Q: What does HSE06-D3(BJ)//r²SCAN+rVV10 with a ωB97M-V cluster correction give for the reaction Ga-N-H* + TiCl4 → Ga-N-TiCl3* + HCl (next cycle's ligand exchange; following N-H* + GaMe3 → N-GaMe2* + CH4 and then N-GaMe2* + NH3 → N-GaMe(NH2)* + CH4 and then N-GaMe(NH2)* + NH3 → N-Ga(NH2)2* + CH4; the grafted Ga is bonded to one N and one NH2 of the surface) on NH₂/NH-terminated β-Si₃N₄(0001) (6.0 and 6.0 nm⁻², respectively) (1.50 nm² cell) (remark: r2SCAN+rVV10 missed its lab check on barriers; a higher saddle may lie on the way; the path ends above the lowest product, and the step's own rise may be far lower)?
A: The overall barrier E_b (biggest climb from any state to a downstream state, up to and including desorption) is 1.87 eV.

Task: estimate the RPBE on rescaled rev-vdW-DF2 geometries result for diffusion of F toward the bulk at the Co/Si-terminated CoSi₂(110) surface (1.2 F atoms/nm², from its most stable site on the surface to that up to 2.15 Å deep) (remark: not checked against measurements).
Answer: ZPE-uncorrected overall barrier 4.43 eV

Task: estimate the rev-vdW-DF2 result for diffusion of N toward the bulk at the stepped Rh(211) surface (the most weakly bound atom of an adsorbed layer of 5.6 N atoms/nm² (4 per cell), with the others left on the surface, from its most stable site on the surface to that up to 2.15 Å deep) (remark: not checked against measurements; metastable, as a structure with two adatoms bonded lies lower).
Answer: ZPE-uncorrected overall barrier 1.04 eV, ΔE_ZPE (transition state minus initial state) 0.02 eV and pre-exponential factor at 300 °C 3.5e+12 s⁻¹

Task: estimate the r²SCAN+rVV10 result for the ligand transfer F* + Al(CH3)3 → CH3* + AlF(CH3)2, which hands CH3 to a top Al atom (originally bonded to 2 O and 2 F) on fluorinated α-Al₂O₃ (0001) surface with an F coverage of 10.2 nm⁻² (1.37 nm² cell) (remark: this method missed its lab check on barriers; a higher saddle may lie on the way; a more strongly bound state lies off this path; the saddle may be that of another motion; the starting site has a lower form).
Answer: largest cumulative energy rise from any state to a later one on the reaction and desorption pathway 1.21 eV